First-principles data

tetragonal Sc4HfCu (P4/mmm) | vdW-DF2 | N(E) within ~0.2 eV of E_F: 1.497 states/eV per atom
orthorhombic Ir2PdZn3 (Cmmm) | DFT (LDA) | N(E) within ~0.2 eV of E_F: 0.465 states/eV per atom
InHgBi2P2 (Pm) | HSE12 | N(E) within ~0.2 eV of E_F: 0.312 states/eV per atom
ZnFe7N2 (I4/mmm) | MS0 | N(E) within ~0.2 eV of E_F: 0.663 states/eV per atom | spin polarisation near the Fermi level: -67.85 % | maximum spin magnetic moment on a single atom: 3.010 Bohr magnetons
cubic Mg3Cd (Pm-3m) | MS-B86bl | N(E) within ~0.2 eV of E_F: 0.411 states/eV per atom
hexagonal TaAg3 (P-6m2) | DFT (LDA) | N(E) within ~0.2 eV of E_F: 0.489 states/eV per atom | Fermi velocity averaged over the Fermi surface: 6.259 10⁵ m/s
Ag2Ru5 (I4/mmm), on the lattice of Ag2Cu5 | DFT-PBEsol | N(E) within ~0.2 eV of E_F: 0.902 states/eV per atom
tetragonal HfTiAl2 (P4/mmm), +4.5% [001]/[110] shear strain | DFT-PBEsol | N(E) within ~0.2 eV of E_F: 0.825 states/eV per atom | Fermi velocity averaged over the Fermi surface: 4.040 10⁵ m/s | strain energy: 12.08 meV per atom | shear stress: 5.030 GPa